First-principles data

r2SCAN+D3(BJ) gives ZnSe in R-3m a hole effective mass (harmonic mean over directions) of 0.627 m_e. Experiment gives ZnSe (zincblende, F-43m) a hole mass of 0.6 m_e.
TM gives hexagonal PdSr3 in #182 (remark: doubtful: it includes the strain energy of another functional's geometry) a heat of formation of -0.2 eV per atom.